{"formula": "beta-Si3N4", "case": "Si_i, charge +3, spin 1/2, about Cs symmetry, nucleus: N with 3 Si at 1.74 to 1.76 Å, 1.74 Å from the atom with the most spin", "xc": "PBEsol on HSE06 geometries", "isotropic hyperfine parameter A_iso of ¹⁴N [MHz]": 8.45, "¹⁴N anisotropic hyperfine constant b (A∥ = a + 2b) [MHz]": 7.85, "C_Q(¹⁴N) [MHz]": -1.51, "N↑ − N↓ in the atom's Voronoi cell [electrons]": 0.143}